Crystal  Space group  Case  experiment  Functional  Remark  Result
Ni2MnGeO6  P-1  -  -  r²SCAN+U  -  enthalpy of formation -1.66 eV/atom
tetragonal LaTh<sub>3</sub>Cr<sub>8</sub>Si<sub>8</sub>(001) slab  P4/mmm  -  -  PBEsol  -  work function φ 2.59 eV
tetragonal Mn<sub>2</sub>AlGe  I4/mmm  -  -  r2SCAN  -  shear modulus 70 GPa; Young's modulus 171 GPa
orthorhombic CdAlSbSe  Pca2<sub>1</sub>  -  -  r²SCAN+rVV10  -  incompressibility 53 GPa
rhombohedral SrAu<sub>4</sub>S<sub>3</sub>  R-3c  -  -  r²SCAN+rVV10  -  net spin moment 0.00 μB/atom
tetragonal Mg<sub>2</sub>VRh<sub>5</sub>B<sub>2</sub>  P4/mbm  -  -  r2SCAN  -  enthalpy of formation -0.59 eV/atom
trigonal Mg<sub>2</sub>ZrAu  P-3  -  -  r2SCAN  -  enthalpy of formation -0.39 eV/atom
Na15Zr8ClO24  Cm  start: r²SCAN  -  derived from DFT (r²SCAN)  -  E<sub>g</sub> (r2SCAN starting point of G0W0) 3.44 eV
CdBr2  Pa-3  -  CdBr2 (R-3m): formation enthalpy -316 kJ/mol (298 K)  r²SCAN+rVV10  -  enthalpy of formation -0.96 eV/atom
monoclinic Mn<sub>13</sub>Pd<sub>7</sub>Ga  C2  -  -  r2SCAN  -  incompressibility 115 GPa
MgHgS2  Pna21  -  -  r²SCAN+rVV10  -  net spin moment 0.00 μB/atom
monoclinic BeCN<sub>2</sub>(001) slab  P2<sub>1</sub>/c  -  -  r2SCAN  -  surface energy γ 0.25 J/m^2
orthorhombic erbium manganite  -  -  -  r²SCAN+U  4f moments left out  maximum on-site magnetic moment 3.34 Bohr magnetons; magnetization 0.84 T; energy by which FM order is favored over the best competing order 4 meV per magnetic atom
orthorhombic GaSiO<sub>2</sub>  Amm2  -  -  r2SCAN  -  net spin moment 0.00 μB/atom
LaCoHf2N4  Immm  -  -  r2SCAN  -  net spin moment 0.00 μB/atom
tetragonal BaCaCl<sub>4</sub>F<sub>16</sub>  I-4  -  -  r²SCAN+rVV10  -  cell volume per atom 14.0 Å^3/atom